Computed values

IrMo₂Ta₃ in Cmmm, No. 65 was studied in DFT (r2SCAN), where its electric field gradient (EFG) V_zz at iridium nuclei equals 26.7 ×10²¹ V/m² and its asymmetry parameter of the electric field gradient at Ir equals 0.09. LaPdPt4 in F-43m was studied in DFT (r2SCAN), where its electric field gradient (EFG) V_zz at platinum nuclei equals -20.6 ×10²¹ V/m² and its asymmetry parameter of the electric field gradient at Pt equals 0.00. NaAu3Ge in Pa-3 was studied in DFT (r2SCAN), where its electric field gradient (EFG) V_zz at gold nuclei equals -18.4 ×10²¹ V/m² and its asymmetry parameter of the electric field gradient at Au equals 0.36. AgCuGeHgSe₄ in I4̄, No. 82 was studied in r²SCAN+rVV10, where its electric field gradient (EFG) V_zz at mercury nuclei equals 13.0 ×10²¹ V/m², its asymmetry parameter of the electric field gradient at Hg equals 0.00, its unsigned quadrupole coupling constant (QCC) of Hg equals 122 MHz, its highest pure quadrupole resonance frequency of mercury equals 60.9 MHz and its electric field gradient (EFG) V_zz at germanium nuclei equals -0.17 ×10²¹ V/m². Within DFT (r2SCAN), Al₄CuPtSc₂ in Amm2, No. 38 is found to have an electric field gradient (EFG) V_zz at platinum nuclei of 15.8 ×10²¹ V/m² and an asymmetry parameter of the electric field gradient at Pt of 0.10. Within r²SCAN+rVV10, AuLuSe₃Sr in P2₁/m, No. 11 is found to have an electric field gradient (EFG) V_zz at gold nuclei of 16.6 ×10²¹ V/m², an asymmetry parameter of the electric field gradient at Au of 0.03, an unsigned quadrupole coupling constant (QCC) of Au of 219 MHz and a highest pure quadrupole resonance frequency of gold of 110 MHz. Within DFT (r2SCAN), AuGeMg₂ in Pmmn, No. 59 is found to have an electric field gradient (EFG) V_zz at gold nuclei of 0.84 ×10²¹ V/m² and an asymmetry parameter of the electric field gradient at Au of 0.07. Within r²SCAN+rVV10, La4AuSeS2 in P2/m is found to have an electric field gradient (EFG) V_zz at gold nuclei of -15.1 ×10²¹ V/m², an asymmetry parameter of the electric field gradient at Au of 0.73, an unsigned quadrupole coupling constant (QCC) of Au of 200 MHz and a highest pure quadrupole resonance frequency of gold of 109 MHz. Within DFT (r2SCAN), Au₂Ba₈Mg in C2/m, No. 12 is found to have an electric field gradient (EFG) V_zz at gold nuclei of -18.8 ×10²¹ V/m² and an asymmetry parameter of the electric field gradient at Au of 0.07. AuCePb in P6₃/mmc, No. 194 was studied in DFT (r2SCAN), where its electric field gradient (EFG) V_zz at gold nuclei equals 21.5 ×10²¹ V/m², its asymmetry parameter of the electric field gradient at Au equals 0.02, its unsigned quadrupole coupling constant (QCC) of Au equals 284 MHz and its highest pure quadrupole resonance frequency of gold equals 142 MHz. Within r²SCAN+rVV10, Cl₇Hg₂KRb₂ in I4/mmm, No. 139 is found to have an electric field gradient (EFG) V_zz at mercury nuclei of -7.11 ×10²¹ V/m², an asymmetry parameter of the electric field gradient at Hg of 0.00, an unsigned quadrupole coupling constant (QCC) of Hg of 66.6 MHz and a highest pure quadrupole resonance frequency of mercury of 33.3 MHz. CaPt₂Ti in P4/mmm, No. 123 was studied in DFT (r2SCAN), where its electric field gradient (EFG) V_zz at platinum nuclei equals -13.7 ×10²¹ V/m² and its asymmetry parameter of the electric field gradient at Pt equals 0.00. Within r²SCAN+rVV10, PdAu2Te6 in P-31m is found to have an electric field gradient (EFG) V_zz at gold nuclei of 4.94 ×10²¹ V/m² and an asymmetry parameter of the electric field gradient at Au of 0.00. AlMnPt in P6₃/mmc, No. 194 was studied in DFT (r2SCAN), where its electric field gradient (EFG) V_zz at platinum nuclei equals 22.8 ×10²¹ V/m² and its asymmetry parameter of the electric field gradient at Pt equals 0.00. Au₂Cl₈Mn in C2/c, No. 15 was studied in r²SCAN+U+rVV10, where its electric field gradient (EFG) V_zz at gold nuclei equals -3.54 ×10²¹ V/m² and its asymmetry parameter of the electric field gradient at Au equals 0.92. ordered Hf₀.₅Zr₀.₅CoIrZn in P4̄m2, No. 115 was studied in DFT (r2SCAN), where its electric field gradient (EFG) V_zz at iridium nuclei equals 2.11 ×10²¹ V/m², its asymmetry parameter of the electric field gradient at Ir equals 0.78, its unsigned quadrupole coupling constant (QCC) of Ir equals 41.7 MHz and its highest pure quadrupole resonance frequency of iridium equals 22.8 MHz. Within DFT (r2SCAN), Ge₂In₃IrY₃ in P6̄2m, No. 189 is found to have an electric field gradient (EFG) V_zz at iridium nuclei of 5.87 ×10²¹ V/m², an asymmetry parameter of the electric field gradient at Ir of 0.00, an unsigned quadrupole coupling constant (QCC) of Ir of 116 MHz and a highest pure quadrupole resonance frequency of iridium of 57.9 MHz. AuNb₂Ta in P4mm, No. 99 was studied in DFT (r2SCAN), where its electric field gradient (EFG) V_zz at gold nuclei equals -18.9 ×10²¹ V/m² and its asymmetry parameter of the electric field gradient at Au equals 0.00. K2HgSnS4 in C2 was studied in r²SCAN+rVV10, where its electric field gradient (EFG) V_zz at mercury nuclei equals -54.8 ×10²¹ V/m², its asymmetry parameter of the electric field gradient at Hg equals 0.31, its unsigned quadrupole coupling constant (QCC) of Hg equals 513 MHz and its highest pure quadrupole resonance frequency of mercury equals 260 MHz. Within DFT (r2SCAN), Au₂La₃Pt in Immm, No. 71 is found to have an electric field gradient (EFG) V_zz at platinum nuclei of -6.68 ×10²¹ V/m², an asymmetry parameter of the electric field gradient at Pt of 0.28, an electric field gradient (EFG) V_zz at gold nuclei of -9.12 ×10²¹ V/m², an asymmetry parameter of the electric field gradient at Au of 0.72, an unsigned quadrupole coupling constant (QCC) of Au of 121 MHz and a highest pure quadrupole resonance frequency of gold of 65.4 MHz. Within r²SCAN+rVV10, Au₂BaSe₄Sn in Ama2, No. 40 is found to have an electric field gradient (EFG) V_zz at gold nuclei of -29.9 ×10²¹ V/m² and an asymmetry parameter of the electric field gradient at Au of 0.66. Within DFT (r2SCAN), YOs2Si2 in I4/mmm is found to have an electric field gradient (EFG) V_zz at osmium nuclei of 18.4 ×10²¹ V/m², an asymmetry parameter of the electric field gradient at Os of 0.00, an unsigned quadrupole coupling constant (QCC) of Os of 382 MHz and a highest pure quadrupole resonance frequency of osmium of 191 MHz. Within DFT (r2SCAN), Ir₂Ni₄Sr₃ in C2/m, No. 12 is found to have an electric field gradient (EFG) V_zz at iridium nuclei of 12.2 ×10²¹ V/m², an asymmetry parameter of the electric field gradient at Ir of 0.09, an unsigned quadrupole coupling constant (QCC) of Ir of 241 MHz and a highest pure quadrupole resonance frequency of iridium of 121 MHz. Within DFT (r2SCAN), AuBaGa₂In in Imm2, No. 44 is found to have an electric field gradient (EFG) V_zz at gold nuclei of -7.80 ×10²¹ V/m² and an asymmetry parameter of the electric field gradient at Au of 0.13.